We ran rev-vdW-DF2 on SiFI3 adsorbed on Ru/Si-terminated CsCl-type RuSi(110) (remark: some starts fell apart, so it may be short-lived) and found that its smallest bond length between I of the adsorbate and Ru of the surface is 2.81 Å, its length of the F–Si bond in the adsorbed state is 1.60 Å and its maximum Si–I bond distance in the adsorbate is 2.52 Å.